r²SCAN+rVV10 gives Ba1 I6 Sn2 (space group R-3m) an E_f of -0.98 eV atom⁻¹.